{"formula": "tetragonal BaCo₂P₂", "sg": "I4/mmm", "xc": "r2SCAN meta-GGA", "remark": "the magnetic order is undecided", "net magnetic moment μ [μB/atom]": 0.21}
{"formula": "tetragonal BeN₂Sr₂", "sg": "I4/mmm", "case": "temperature: 300, doping: 20", "xc": "r²SCAN with spin-orbit coupling", "conductivity effective mass at an electron concentration of 10²⁰ cm⁻³ and 300 K [m0]": 0.38, "maximum n-type power factor at 300 K (τ = 10 fs) [μW/(cm K²)]": 2.4, "(S²σ)_max for electron doping along the highest-PF axis (CRTA, τ = 10 fs, T = 300 K) [μW/(cm K²)]": 3.4, "hole conductivity effective mass m*c (p = 10²⁰ cm⁻³, T = 300 K) [m0]": 1.13, "maximum p-type power factor at 300 K (τ = 10 fs) [μW/(cm K²)]": 15.3, "best-axis power factor S²σ at optimal hole doping at 300 K for a relaxation time of 10 fs [μW/(cm K²)]": 23.2}